{"compound": "missing O atom near the interface of amorphous Al2O3 with amorphous SiO2", "system": "1.4 Å from interface 2 in a-SiO2, coordinated by 1 Al and 1 Si", "method": "HSE06", "remark": "one site in one model; a metastable level; not converged with the cell's size; this method missed its lab check; includes rebonding", "E − EV of amorphous Al2O3 for the vertical +1 → +2 transition [eV]": 0.79, "structural relaxation energy after vertical charging, q = +1 to q = +2 [eV]": 2.91, "configuration coordinate displacement ΔQ for the +2/+1 transition [amu^½ Å]": 10.7}